Calculated properties

Compound  Space group  System  Method  Frequency below which phonons contribute 50% of κ_L [1/cm]  Frequency below which phonons contribute 90% of κ_L [1/cm]
BaNiCr2O8  R-3  at 600 K  r²SCAN+U  52  210
CuP3Si2  #44  at 300 kelvin  r2SCAN  56  165
N8SiTi7  #225  at 600 kelvin  r2SCAN  95  175
tetragonal Nb3Si  -  at 600 kelvin  r2SCAN  67  132
F3Y  #63  at 600 kelvin  r2SCAN  95  232
inverse spinel CuGa2O4  #74  at 600 kelvin  r2SCAN  72  208
Cr2Ga3O12Y3  #230  at 600 kelvin  r²SCAN+U  55  133
hexagonal LaCl3  P63/m  at 600 K  r²SCAN+rVV10  47  149
As2GaLiNa2  #64  at 300 kelvin  r2SCAN  53  103
B4Cr3LaO12  #155  at 300 kelvin  r²SCAN+U  83  233
tetragonal CaO4W  -  at 600 kelvin  r2SCAN  60  331
Ba8V7O22  C2/m  at 600 K  r²SCAN+U  51  356
Al4As4CdSe  #160  at 300 kelvin  r2SCAN  82  126
Sc2Te3  #70  at 300 kelvin  r²SCAN+rVV10  35  82
BeCd3O4  #31  at 300 kelvin  r2SCAN  47  105
LiGaSe2  Pna21  at 600 K  r2SCAN  36  83
AsCaMgSbSr  #36  at 300 kelvin  r²SCAN+rVV10  44  99
Ga4TiO8  C2/m  at 300 K  r2SCAN  92  225
orthorhombic GeSr2  -  at 600 kelvin  r2SCAN  39  114
RbLaW2O8  C2/m  at 300 K  r2SCAN  45  150
CuO4RhZn  #74  at 300 kelvin  r2SCAN  63  144
Al2Se4Zn  #227  at 600 kelvin  r2SCAN  51  126
HfLa2Se5  #62  at 600 kelvin  r2SCAN  37  113
AlBeLa3S7  #173  at 600 kelvin  r2SCAN  37  166
GaRuO4  P21/c  at 300 K  r2SCAN  91  220
Gd2OS2  #14  at 600 kelvin  r2SCAN  43  133
GaLaOS2  #57  at 300 kelvin  r2SCAN  53  323
perovskite GaGdO3  -  at 300 kelvin  r2SCAN  64  213
FeNbO4  #12  at 300 kelvin  r²SCAN+U  69  258
B5BaKO9  #14  at 300 kelvin  r2SCAN  52  558
BeCdTe2  #122  at 300 kelvin  r²SCAN+rVV10  28  96
CuO8W2Zn  #1  at 300 kelvin  r2SCAN  58  271